Computed values

crystal & space group & theory & remark & result \\
\hline
monoclinic Bi6ZnO8(SO4)2 & #5 & r²SCAN & signs depend on the cell's orientation & d14 coefficient 4.3 pC/N; d16 coefficient 6.8 pC/N; d21 coefficient -0.1 pC/N; d22 coefficient 12.5 pC/N; d23 coefficient 3.5 pC/N; d25 coefficient 1.7 pC/N \\
BaSrAl4O8 & Imm2 & r²SCAN & signs depend on the cell's orientation & d15 coefficient 1.9 pC/N; d24 coefficient 0.1 pC/N; d31 coefficient 0.5 pC/N; d32 coefficient 4.6 pC/N; d33 coefficient -10.1 pC/N \\
tetragonal MgGaAlSe4 & #82 & r²SCAN+rVV10 and r²SCAN & signs depend on the cell's orientation & d14 coefficient 4.3 pC/N; d15 coefficient -0.3 pC/N; d31 coefficient -1.3 pC/N; d36 coefficient 8.4 pC/N \\
orthorhombic Li2CdGeO4 & #31 & r²SCAN & signs depend on the cell's orientation & d15 coefficient 8.7 pC/N; d24 coefficient 14.7 pC/N; d31 coefficient 5.6 pC/N; d32 coefficient 5.6 pC/N; d33 coefficient -11.8 pC/N \\
Ca4Hf4O11 & Pm & r²SCAN & signs depend on the cell's orientation & d11 coefficient -4.4 pC/N; d12 coefficient 1.7 pC/N; d13 coefficient 0.2 pC/N; d15 coefficient 0.5 pC/N; d24 coefficient -4.1 pC/N; d26 coefficient -1.2 pC/N \\
monoclinic ordered Mg0.5Cd0.5Te0.5Se0.5 & #9 & r²SCAN+rVV10 and r²SCAN & signs depend on the cell's orientation & d31 coefficient 3.8 pC/N; d32 coefficient -4.0 pC/N; d33 coefficient 0.2 pC/N; d35 coefficient 0.3 pC/N \\
GaAl3P4 & P-43m & r²SCAN & signs depend on the cell's orientation & d14 coefficient -0.5 pC/N \\
tetragonal strontium lanthanum gallate & #107 & r²SCAN & signs depend on the cell's orientation & d15 coefficient 5.7 pC/N; d31 coefficient 5.3 pC/N; d33 coefficient -11.5 pC/N \\
BaS3 & P-421m & r²SCAN+rVV10 and r²SCAN & signs depend on the cell's orientation & d14 coefficient -8.3 pC/N; d36 coefficient -9.1 pC/N \\
monoclinic ordered ZnSnAs1.5P0.5 & #5 & r²SCAN+rVV10 and r²SCAN & signs depend on the cell's orientation & d14 coefficient -0.4 pC/N; d16 coefficient 0.8 pC/N; d21 coefficient 0.5 pC/N; d22 coefficient -0.1 pC/N; d23 coefficient 0.1 pC/N; d25 coefficient -0.9 pC/N \\
CrSnVO6 & P42nm & r²SCAN+U and HSE06 & signs depend on the cell's orientation & d15 coefficient 7.4 pC/N; d31 coefficient 3.0 pC/N; d33 coefficient -2.4 pC/N \\
kiddcreekite (Cu6SnWS8) & - & r²SCAN & signs depend on the cell's orientation & d14 coefficient 1.1 pC/N \\
zinc-blende boron phosphide & - & r²SCAN & signs depend on the cell's orientation & d14 coefficient -0.7 pC/N \\
hexagonal zinc oxide & #186 & r²SCAN & signs depend on the cell's orientation & d15 coefficient -13.9 pC/N; d31 coefficient -4.1 pC/N; d33 coefficient 8.3 pC/N \\
tetragonal BaSiAs2 & #122 & r²SCAN+rVV10 and r²SCAN & signs depend on the cell's orientation & d14 coefficient 5.4 pC/N; d36 coefficient 19.1 pC/N \\
orthorhombic Ca2ZnAsP & #36 & r²SCAN & signs depend on the cell's orientation & d15 coefficient -1.8 pC/N; d24 coefficient -11.3 pC/N; d31 coefficient -1.7 pC/N; d32 coefficient -18.2 pC/N; d33 coefficient 28.3 pC/N \\
tetragonal Na5Tm4Si4O16F & #82 & r²SCAN & signs depend on the cell's orientation & d14 coefficient -1.2 pC/N; d15 coefficient -0.1 pC/N; d31 coefficient -3.4 pC/N; d36 coefficient -2.1 pC/N \\
Ca2GaAlO5 & Ima2 & r²SCAN & signs depend on the cell's orientation & d15 coefficient -4.2 pC/N; d24 coefficient -0.2 pC/N; d31 coefficient -5.4 pC/N; d32 coefficient 1.3 pC/N; d33 coefficient 4.8 pC/N \\
orthorhombic CsGeB3O7 & #33 & r²SCAN & signs depend on the cell's orientation & d15 coefficient -5.1 pC/N; d24 coefficient -2.2 pC/N; d31 coefficient -0.4 pC/N; d32 coefficient -2.2 pC/N; d33 coefficient 1.8 pC/N \\
orthorhombic Lu3TaO7 & #20 & r²SCAN & signs depend on the cell's orientation & d14 coefficient -0.9 pC/N; d25 coefficient 0.1 pC/N; d36 coefficient -4.8 pC/N \\
orthorhombic Ca2Ga2O5 & #46 & r²SCAN & signs depend on the cell's orientation & d15 coefficient -4.7 pC/N; d24 coefficient -0.4 pC/N; d31 coefficient -5.9 pC/N; d32 coefficient -0.1 pC/N; d33 coefficient 6.1 pC/N \\
cubic CuCo4GaS8 & #216 & r²SCAN & signs depend on the cell's orientation & d14 coefficient 1.1 pC/N \\
triclinic BaAg2SnTeS3 & #1 & r²SCAN+rVV10 and r²SCAN & signs depend on the cell's orientation & d21 coefficient 7.4 pC/N; d22 coefficient -18.3 pC/N; d23 coefficient 8.5 pC/N; d24 coefficient 0.3 pC/N; d25 coefficient 14.0 pC/N; d26 coefficient 23.3 pC/N \\
triclinic TeS & #1 & r²SCAN+rVV10 and r²SCAN & signs depend on the cell's orientation & d21 coefficient -10.6 pC/N; d22 coefficient 33.0 pC/N; d23 coefficient -2.9 pC/N; d24 coefficient 3.2 pC/N; d25 coefficient -27.8 pC/N; d26 coefficient 68.2 pC/N \\